NbPt₂S₃Se₃ (No. 8) by vdW-DF3-opt2 → computed band gap 0.00 eV
Ba₂Ga₃Si (No. 191), -1% biaxial strain in the (11-20) plane by optPBE-vdW → computed band gap 0.00 eV